DFT results

Calculations on BeZn8As6 [P21] (temperature: 300) with HSE06 yield a lattice thermal conductivity along c at 300 K by the Boltzmann equation in HSE06 of 1.66 W/(m K).

With HSE06, we obtain for Bi5V3O15 [P1] (temperature: 300) a lattice thermal conductivity along c at 300 K by the Boltzmann equation in HSE06 of 0.90 W/(m K).

With HSE06, we obtain for Ga4SnO8 [C2/m] (temperature: 300) a lattice thermal conductivity along c at 300 K by the Boltzmann equation in HSE06 of 11.34 W/(m K).

With HSE06, we obtain for RbCuTeSe3 [P212121] (temperature: 300) a lattice thermal conductivity along c at 300 K by the Boltzmann equation in HSE06 of 0.16 W/(m K).

Calculations on ordered Ba0.5Ca0.5SnTeO6 [P312] (temperature: 300) with HSE06 yield a lattice thermal conductivity along c at 300 K by the Boltzmann equation in HSE06 of 2.20 W/(m K).

With HSE06, we obtain for Mg2BN2Cl [P63/mmc] (temperature: 300) a lattice thermal conductivity along c at 300 K by the Boltzmann equation in HSE06 of 5.29 W/(m K).

Calculations on MgWO4 [C2/m] (temperature: 300) with HSE06 yield a lattice thermal conductivity along c at 300 K by the Boltzmann equation in HSE06 of 2.02 W/(m K).

Calculations on BeSiN2 [Pmc21] (temperature: 300) with HSE06 yield a lattice thermal conductivity along c at 300 K by the Boltzmann equation in HSE06 of 179.99 W/(m K).